| crystal | symmetry | case | functional | remark | result |
|---|---|---|---|---|---|
| ZrScCo4Si4 | Cmmm | - | DFT (PBEsol) | - | average volume per atom 13.2 Å³/atom |
| β-Sn | I4₁/amd | under 2 GPa | r2SCAN meta-GGA | - | (ρλ)_ab 8.105 10⁻¹⁶ Ω m²; bulk resistivity × MFP, c direction 9.322 10⁻¹⁶ Ω m² |
| SnSi₃O₈ | Immm | - | PET-OMAD-S (machine-learned potential) | - | Debye temperature from elastic constants 856.9 K |
| cubic Rb₂S | - | under 2 GPa | r²SCAN+rVV10 | doubtful | direction-averaged hole mass mh (harmonic mean) 2.412 m₀ |